DFT results

* α-cristobalite SiO2(101) with 4.9 Q³ silanols/nm², surface O atom (bonded to H, and to C of the adsorbate; accepting an H bond from O, donating an H bond to O; 1.0 Å above the adsorbate-free surface's top heavy atom) beside reacted HCHO (turned into CH3O2 (with OH from the slab, on Si)), adsorption density 0.61 nm⁻²: r²SCAN on r²SCAN+rVV10 geometries (remark: other products may be lower) net Bader charge of the oxygen atom in the ground state -1.22 e, QTAIM charge of O in the presence of the core hole, including the hole's charge -0.74 e